Al on Y's site next to a vacancy of O in cubic Y2O3 (space group Ia-3) (charge -2, on the Y site with 6 O at 2.25 to 2.33 Å, atom: O with 1 Al at 1.83 Å and 3 Y at 2.28 to 2.39 Å, 1.8 Å from the defect) was studied in DFT-r2SCAN (remark: the vacancy's electrons may be shared out unevenly), where its ground-state Bader charge of O equals -1.58 e and its Δq_Bader(O) relative to the pristine bulk equals -0.11 e.

the reaction MoO2(acac)2* → MoO(acac)2* + O* on Mo(321) precovered with 7.8 O per nm² (1.67 nm² cell, acac: acetylacetonate) was studied in r²SCAN+rVV10//rev-vdW-DF2 (remark: the same calculation in rev-vdW-DF2 missed its lab check on clean surfaces' barriers; the barrier may be far too high, as the top wasn't joined to the reactant; no saddle, as the path falls straight to the products), where its proposed-path barrier height above the adsorbed initial state equals 0.44 eV and its energy of the highest point on the proposed path relative to the gas-phase reactant equals -3.91 eV.

The reaction P=O + HCl → P(Cl)-OH of one molecule with one P=O bond in BPSG oxide with atomic ratios B/Si = 3/14 and P/Si = 2/14 (simulation cell Si28B6P4O75) (at one 1.45 Å bond picked as typical, with the attacked P bonded to O at 1.45, O at 1.57, O at 1.57 and O at 1.58 Å, and the double bond's O to 1 P) was studied in transition-state theory on r²SCAN+rVV10 (remark: not checked against measurements; the glass is a bond-switching model; may be several orders of magnitude too high; no tunnelling or back reaction), where its log10 of the rate constant in s⁻¹ from the pre-reaction complex at 25 °C equals -14.8 and its log10 of the reaction rate per bond in s⁻¹ at 25 °C, in equilibrium with the gas at 1 bar equals -14.8.

Within harmonic transition-state theory on rev-vdW-DF2, the elementary step CHCHC* → CHC* + CH* on Ru/Si-terminated RuSi(110) in the CsCl structure, precovered with 14.4 Si nm⁻² (0.97 nm² cell) (remark: this method missed its lab check on clean surfaces' barriers; the barrier may be far too high, as the path may not begin at the reactant's lowest pose; the surface itself rearranges) is found to have a log10 k_fwd (s⁻¹) at 200 °C of -7.4, a log10 k_fwd (s⁻¹) at 300 °C of -3.8 and a log10 k_fwd (s⁻¹) at 400 °C of -1.3.